1. amorphous In-Ga oxide (In:Ga = 1:5), O atom (neighbours Ga at 1.77 Å (which has 4 O), Ga at 1.78 Å (4 O); 3.11 Å from the defect) at interstitial H (charge -1; as H on metal; nearest metals Ga at 1.5 Å, In at 2.5 Å, Ga at 2.8 Å, Ga at 2.9 Å and Ga at 3.2 Å): LAK on r2SCAN geometries (remark: such values missed their lab check; a learned potential made the glass; usually not the lowest form at this charge) NQCC C_Q for ¹⁷O -5.74 MHz, asymmetry parameter of the nuclear quadrupole interaction 0.49
2. CO adsorbed at a fluorinated α-Al2O3(1-102) surface carrying 8.2 singly coordinated and 8.2 bridging F atoms per nm², coverage 0.82 per nm², intact: r2SCAN+rVV10 (remark: the surface is metastable, as it has a lower form) shortest nonbonded C···F distance between adsorbate C and surface F 2.84 Å, largest Δr(C–O) upon adsorption -0.002 Å
3. Ir diffusion along the (10-12)[1-210] symmetric tilt grain boundary in hcp Ru: r²SCAN (remark: this method missed its lab check) substitutional iridium energy relative to the most stable iridium state there 0.00 eV, relative energy of the substitutional Ir–vacancy pair on Ru sites, referenced to the most stable Ir state there 1.48 eV
4. bare (0001) surface of hexagonal La2O3, top La atom (originally bonded to 6 O) carrying 1 CH3COO (the surface has 1 H on its O atoms), 1.20 nm² cell: r2SCAN+rVV10 atoms-in-molecules (AIM) Bader charge of La 2.13 e, total Bader charge of the ligands -0.83 e, outward shift of the La atom 0.03 Å, shortest surface bond of the La atom 2.32 Å, number of bonds anchoring the lanthanum atom to the surface that remain 6